DFT results

a learned potential, harmonic, on a structure that the potential relaxed and DFT didn't gives Sc4OSe5 (C2/m) (element: O) a lowest Γ-point optical phonon frequency from a machine-learned potential (negative if imaginary) of 76 cm^-1, a highest Γ-point phonon frequency without LO-TO splitting (machine-learning potential) of 803 cm^-1, a MLIP-predicted frequency of the softest cell-doubling mode (negative for an unstable mode) of 33 cm^-1, a largest imaginary phonon frequency from a machine-learning potential (given as negative, 0 if none) of 0 cm^-1, a maximum phonon frequency (machine-learning potential) of 887 cm^-1 and an average phonon frequency from a machine-learning interatomic potential of 194 cm^-1.
linear response in r2SCAN predicts that SrPdSi3 (I4mm) has a total EPC strength of 0.57.
r2SCAN meta-GGA predicts that WTeO5 (P21) has a ρ_calc of 6.04 g/cc, a formation energy ΔEcp relative to the most competing phases of 16 meV per atom and an E_coh of 5.25 eV atom⁻¹.
r2SCAN meta-GGA gives PbTeS3 (P2_12_12_1) (temperature: 300) a largest eigenvalue of κ_lat (r2SCAN, phonon BTE, T = 300 K) of 0.45 W/mK, a lattice contribution to the thermal conductivity along the least conducting axis at 300 K, calculated by solving the BTE with the r²SCAN functional of 0.37 W/mK, a κL,max/κL,min at 300 K (r2SCAN, BTE) of 1.24, an average lattice thermal conductivity κL at 300 K without isotope scattering (Boltzmann transport equation, r2SCAN) of 0.41 W/mK, a mean phonon Γ/ω (r2SCAN, 300 K) of 7.7 % and an off-diagonal share of κ_lat at 300 K with the r2SCAN meta-GGA of 49 %.
r2SCAN meta-GGA gives SrPbS2 (P4/mmm) (remark: without LO-TO splitting) a highest Γ-point phonon frequency of 211 cm^-1.
r2SCAN meta-GGA predicts that Sc2RuTe2 (I-42d) has an atomic volume of 23.4 A^3/atom.
r2SCAN meta-GGA gives La3PbH (Pm-3m) a maximum local magnetic moment of 0.15 μB, a spontaneous magnetization of 0.15 T and a Fermi-level spin polarization magnitude of 51 %.
r2SCAN meta-GGA predicts that TaWSe (P4/nmm) has a ρ_calc of 12.98 g/cc, a formation energy ΔEcp relative to the most competing phases of 200 meV per atom, an E_coh of 6.48 eV atom⁻¹ and a total DOS at the Fermi energy of 0.52 per eV per atom.
r2SCAN meta-GGA gives beta-BaZn2P2 an ε∞ of 10.64, a minimum optical phonon frequency at q = 0 of 66 cm^-1 and a highest zone-centre phonon wavenumber with the longitudinal-optical (LO) correction of 311 cm^-1.
a symmetry test for piezoelectricity predicts that BaTaNbO6 (P-1) has a (e31,f²/ε)_max of 0.0 GPa, a piezoelectric d coefficient for hydrostatic loading of 0.0 pC/N, a maximum shear piezoelectric coefficient of 0.0 pC/N and a max. thickness-shear k² of 0.0 %.
linear response in PBEsol predicts that LaCoSi2 (Cmcm) has a total EPC strength of 0.53.
r2SCAN meta-GGA predicts that InI (Cmcm) has a magnetic moment per atom of 0.00 μ_B/atom.